Calculated properties

1. monoclinic HfO2(010) between Mo(110) electrodes, added N atom (bonded to 3 Mo at 2.08 to 2.26 Å and 2 Hf at 2.20 to 2.24 Å; 1.4 Å outside the electrode's outer plane) at N on O's site (1.4 Å outside the electrode's outer plane) in a stack: PBEsol ΔSCF on r2SCAN geometries (remark: atoms' shifts narrowly missed their lab check; one small model of the interface; the oxide's binding energies are probably too high) core-level N 1s binding energy (from the Fermi level, calibrated to one measured line) 397.25 eV
2. Si dangling bond backed by three C near the nitrided SiO2/4H-SiC interface on the polar faces, 0.7 Å into the 4H-SiC from interface 1, the Si face, (0001), of 4H-SiC against nitrided SiO2, total charge 0, reaction: Si-F + H2O → Si-OH + HF: DFT-HSE06 (remark: one path at one site in one model; an end point may not be fully relaxed; the path dips below its start; not checked against measurements) forward barrier 1.19 eV, reaction energy (final less initial state) -0.35 eV
3. dissociation of adsorbed Ni(CH2CHCH2)2 into adsorbed Ni(CH2CHCH2) and CH2CHCH2 on Si-terminated NiSi2(111) with 7.8 preadsorbed H atoms per nm², surface cell area 1.15 nm²: RPBE//rev-vdW-DF2 (remark: the layer rearranges into a higher form than its reference, and a lower one may exist) activation barrier from the adsorbed reactant 0.21 eV
4. α-quartz SiO2(10-10) with 7.6 vicinal silanols per nm² and adsorbed CH4, molecular adsorbate, areal density 0.76 nm⁻²: ωB97M-V//r2SCAN+rVV10 (remark: the same calculation in r2SCAN+rVV10 missed its lab check) adsorption energy (negative if bound) -0.15 eV
5. an O vacancy holding one H in amorphous Al-Sn-Zn oxide (Al:Sn:Zn = 1:2:4), charge 0, with H bonded to Al at 1.65 Å, Zn at 1.85 Å, and 2.59 Å from the nearest O: DFT-r2SCAN (remark: a learned potential made the glass) Bader charge of H -0.70 e
6. clean β-Si3N4(0001) surface, Cl atom (bonded to Si, and to Si of the surface; Cl-Si 2.34 Å, Cl-surface Si 2.24 Å) of intact adsorbed SiHCl3, areal coverage of 0.67 per square nanometer: r2SCAN ΔSCF on r2SCAN+rVV10 geometries (remark: not checked against measurements; the surface is metastable, as it has a lower form; at best metastable, as a reacted form is lower) core-level Cl 2p3/2 binding-energy shift (relative to Cl bonded to Si in gaseous SiHCl3) -0.61 eV, initial-state part of the Cl 2p3/2 shift (relative to Cl bonded to Si in gaseous SiHCl3) 1.22 eV, final-state (screening) part of the Cl 2p3/2 shift (relative to Cl bonded to Si in gaseous SiHCl3) -1.83 eV
7. amorphous indium gallium zinc oxide with an atomic ratio of In:Ga:Zn = 1:3:2, Ga atom (bonded to 4 O; 3.87 Å from the defect) at an O vacancy with one H 3.8 Å away (charge -1; as H on metal; the missing O was bonded to 3 Ga; the metals nearest to the vacant site are Ga at 1.4 Å, In at 2.1 Å, Zn at 2.4 Å, Ga at 3.3 Å and Ga at 3.4 Å): DFT-r2SCAN (remark: not checked against measurements; a learned potential made the glass; metals trap two of the electrons, and in HSE06 such forms are almost never as stable as charge +1; without the cell's charged background, about 0.2 eV higher per unit of positive charge; with the core hole its sign may differ) initial-state Ga 1s binding-energy shift (relative to its element's mean in the defect-free film) -0.11 eV, initial-state Ga 1s binding-energy shift (relative to the same atom without the defect) -0.20 eV
8. Ta adatom on free-standing O-doped 1H-MoTe2 monolayer (one upper-face Te replaced by O), as-landed position, atom supplied from below: r2SCAN+rVV10 Bader charge of Ta 0.64 e, Hirshfeld moment of Ta 2.73 μB, net spin moment 5 μB, shortest Ta-Te distance 2.66 Å, shortest Ta-Mo distance 3.33 Å
9. Zn replacing Al near the interface of an amorphous Al2O3 layer on amorphous InGa3Zn2O8, 4.8 Å into the amorphous Al2O3 from interface 2, at a site bonded to 5 O, Fermi level at the VBM of amorphous InGa3Zn2O8, against hcp Zn and fcc Al: HISS (remark: one site in one model; a hybrid's energy for a metal is a doubtful reference; not checked against measurements) formation energy (charge -1) 7.56 eV
10. InAl7N8 (Cm), Nb on Al's site, an ordered alloy, on the 4b site with 4 N neighbours at a mean 1.90 Å, with chemical potentials relative to the elements of -2.58 eV for Nb and -3.06 eV for Al: r2SCAN with HSE06 band edges (remark: not checked against measurements) formation energy with Fermi level at valence band top (charge +2) -2.98 eV, formation energy with Fermi level at valence band top (charge +1) -0.28 eV, formation energy with Fermi level at valence band top (charge 0) 3.21 eV, formation energy with Fermi level at valence band top (charge -1) 8.05 eV, formation energy with Fermi level at valence band top (charge -2) 13.14 eV, formation energy with Fermi level in mid gap 1.55 eV
11. near-interface V_O, amorphous Al2O3 on 1L WSe2, depth 4.9 Å in a-Al2O3 from interface 2, 3-fold Al-coordinated site, EF = EV(1L-WSe2), O2 molecule as reference: HISS (remark: one site in one model; not converged with the cell's size; a lower structure may be missing; not checked against measurements) formation energy (charge +2) 3.07 eV
12. amorphous indium gallium zinc oxide with an atomic ratio of In:Ga:Zn = 10:1:1, O atom (bonded to 4 In at 2.14 to 2.43 Å), quenched structure 6, no defects: LAK on r2SCAN geometries (remark: such values missed their lab check; a learned potential made the glass; the sign means little, as η is near 1) quadrupole coupling C_Q of ¹⁷O -2.90 MHz
13. Al3Sc (Pm-3m), randomly placed W atoms on Al sites, 12.0 per 100 lattice sites, or 16% of the Al sites: DFT-PBEsol density 4.93 g/cm³, volume change from the perfect crystal with as many sites (uncertain by 0.5 points or more) 0.1 %
14. MgO (magnesium monoxide) (No. 225), substitutional Os impurity at the Mg site, spin-polarized, total moment 1 μB at charge state +1 and 0 μB at charge state 0: DFT-HSE06 (remark: such energies were too low in their lab check) vertical emission energy if radiative (electron capture at charge +1) 1.79 eV, vertical photoionization energy (electron release from charge 0) 4.17 eV, vertical emission energy if radiative (hole capture at charge 0) 2.37 eV, vertical photoionization energy (hole release from charge +1) 4.75 eV
15. Al2SbAs (No. 115), substitutional N impurity at the Sb site, atomically ordered alloy: DFT-HSE06 distance from the N atom to its nearest neighbour, Al (charge 0) 2.03 Å, displacement of the N atom from the lattice site (charge 0) 0.01 Å
16. hexagonal lanthanum sesquioxide, diffusion of interstitial Co, path: the lowest for long-range travel within one plane, charge +1: DFT-PBEsol (remark: the supercell may bias an open shell's anisotropy; not checked against measurements) lowest principal value of the saddle's elastic dipole less the ground state's orientation average (positive if it expands the crystal) 6.5 eV, middle principal value of the saddle's elastic dipole less the ground state's orientation average (positive if it expands the crystal) 9.0 eV, highest principal value of the saddle's elastic dipole less the ground state's orientation average (positive if it expands the crystal) 14.6 eV